* Cs2V4O9 (I-42d): r2SCAN+U magnetization M 0.0 μ_B/atom
* C14H19IN2 (P-1): r2SCAN+rVV10 shifted to the HSE06 gap n at 589 nm along the indicatrix axis 29° from the crystallographic c axis 1.70, index of refraction at 589 nm along a principal axis tilted 30° from a 1.80, principal refractive index at 589 nm (12° from b) 1.85
* Pu3LiRb4O12 (Fmm2, No. 42): r2SCAN a-axis hole effective mass 3.1 m_0, hole eff. mass (b direction) 20 m_0
* ScMo2O6 (P21): r2SCAN+U scandium electric field gradient (Vzz) 5.09 ×10²¹ V/m², EFG asymmetry parameter η at the Sc site 0.26, magnitude of CQ(Sc) 27.1 MHz, highest nuclear quadrupole resonance frequency of scandium 5.76 MHz
* PaKP2 (R-3m, No. 166): r2SCAN+rVV10 potassium electric field gradient (Vzz) -2.02 ×10²¹ V/m², EFG asymmetry parameter η at the K site 0.00, magnitude of CQ(K) 2.94 MHz, highest nuclear quadrupole resonance frequency of potassium 1.47 MHz, protactinium electric field gradient (Vzz) 28.2 ×10²¹ V/m², EFG asymmetry parameter η at the Pa site 0.00
* NiSc4Si8 (Pmm2, No. 25): r2SCAN single-crystal elastic constant C11 247 GPa, single-crystal elastic constant C12 57.6 GPa, single-crystal elastic constant C13 39.5 GPa, single-crystal elastic constant C22 197 GPa, single-crystal elastic constant C23 66.3 GPa, single-crystal elastic constant C33 139 GPa
* BiAu2Te (R-3m, No. 166): r2SCAN+rVV10 single-crystal elastic constant C11 117 GPa, single-crystal elastic constant C12 69.2 GPa, single-crystal elastic constant C13 82.5 GPa, single-crystal elastic constant C33 99.7 GPa, single-crystal elastic constant C44 44.0 GPa, single-crystal elastic constant C14 28.3 GPa
* Ba3W2O9 (R-3m): r2SCAN average Bader charge of Ba 1.63 e, average Bader charge of W 3.06 e, average Bader charge of O -1.22 e